Calculated properties

PBEsol predicts that CsH2I (Pmmn) has a mean atomic volume of 29.7 A^3/atom. DSH gives LaYTl2TeS3 (Pm, monoclinic) a calculated VBM–CBM gap of 2.31 eV.